Calculations on SnGe2Si11C2 (Cm) with optB88-vdW (remark: doubtful: it includes the strain energy of another functional's geometry) yield an energy of mixing from Ge3Si11C2 and Sn3Si11C2 in the Cm structure of 25.38 meV/atom.